DFT results

r2SCAN+rVV10 run on hydrogenated amorphous silicon, with 10% H (modelled as H12Si108), reaction Si-Si + NH3 → Si-NH2 + H-Si of one molecule with one Si-Si bond, at one 2.49 Å bond picked for a low transition state, with the attacked Si bonded to 4 Si, and the leaving Si to 4 Si at angles of 82°, 111° and 132° to the bond, in the product (remark: a learned potential made the glass) finished: distance from the attacked Si to the leaving Si = 3.87 Å, distance from the attacked Si to the molecule's N = 1.75 Å, distance from the molecule's N to the transferred H = 4.71 Å, distance from the leaving Si to the transferred H = 1.51 Å
r2SCAN+rVV10 run on SiOₓ (amorphous, x = 1.5, cell formula Si44O66), reaction Si-Si + NH3 → Si-NH2 + H-Si of one molecule with one Si-Si bond, at one 2.29 Å bond picked as typical, with the attacked Si bonded to 2 O and 2 Si, and the leaving Si to 1 O and 3 Si at angles of 101°, 104° and 110° to the bond, with the molecule beside it, before it reacts (remark: the glass is a bond-switching model) finished: distance from the attacked Si to the leaving Si = 2.29 Å, distance from the attacked Si to the molecule's N = 5.32 Å, distance from the molecule's N to the transferred H = 1.02 Å, distance from the leaving Si to the transferred H = 5.46 Å